Y3Mg2 (space group #123) by optPBE-vdW => reflectance at 589 nm 57.14 %, refractive index at 589 nm 2.665, extinction coefficient at 589 nm 3.382, extinction coefficient at 193 nm 1.975
TaAs2 (tantalum diarsenide) (space group #12), [010], [001] shear strain component = +2.25% by mBJ => reflectance at 589 nm 48.02 %, refractive index at 589 nm 4.790, extinction coefficient at 589 nm 1.826, refractive index at 193 nm 1.740, extinction coefficient at 193 nm 2.788